tetragonal ScPd₆Al [P4/mmm]
functional: r2SCAN meta-GGA
Pd–Al nearest-neighbor distance: 2.72 Å
smallest palladium–palladium separation d_min: 2.72 Å
Sc–Pd nearest-neighbor distance: 2.78 Å

cubic CuMn₅Se₈ [F4̄3m]
functional: r2SCAN meta-GGA
density of states at the Fermi level: 0.38 per eV per atom